Computed values

According to LAK, rhombohedral Zn2SeTe (space group #160) has an electron effective mass m* of 0.14 m_e.